{"formula": "S at the Σ7 (111) twist grain boundary in fcc Cu", "case": "0.86 solute atoms per nm²", "xc": "DFT-PBEsol", "remark": "the same calculation in r2SCAN missed its lab check", "segregation energy at the most favorable segregation site, referenced to the lowest-energy bulk Cu site (negative means segregation is favorable) [eV]": -0.49}